Formula & Symmetry & Method & Result & expt. \\
\hline
Fe2 Li1 O8 Rh3 & R3m & r2SCAN+U & calculated density 6.10 g/cm³; E_hull (compound itself excluded from the hull) 0 meV per atom & - \\
Ag2 Ca1 Ge2 & I4/mmm & r2SCAN & calculated density 6.54 g/cm³; E_hull (compound itself excluded from the hull) 14 meV per atom; atomization energy per atom 3.44 eV/atom; N(EF) 0.27 per eV per atom & - \\
O6 V2 W1 & P42/mnm & r2SCAN+U & calculated density 6.61 g/cm³; E_hull (compound itself excluded from the hull) -35 meV per atom & density 6.64 g/cm³ (trirutile, powder, X-ray density) \\
Cu1 Nb1 O3 & C2/m & r2SCAN+U & calculated density 4.94 g/cm³; E_hull (compound itself excluded from the hull) 23 meV per atom & - \\
BaMg2F6 & P4/mmm & r2SCAN & calculated density 3.84 g/cm³; E_hull (compound itself excluded from the hull) 44 meV per atom; atomization energy per atom 5.11 eV/atom & - \\
Al3 Fe1 Mn2 & P4/mmm & r2SCAN & calculated density 5.15 g/cm³; E_hull (compound itself excluded from the hull) 17 meV per atom; atomization energy per atom 3.94 eV/atom; N(EF) 0.48 per eV per atom & - \\
In3 La3 Rh2 & P-62m & r2SCAN & calculated density 7.82 g/cm³; E_hull (compound itself excluded from the hull) 75 meV per atom; atomization energy per atom 4.45 eV/atom; N(EF) 0.67 per eV per atom & - \\
Ba4 Bi2 O9 & P63/mmc & r2SCAN & calculated density 6.52 g/cm³; E_hull (compound itself excluded from the hull) 48 meV per atom; atomization energy per atom 4.66 eV/atom & - \\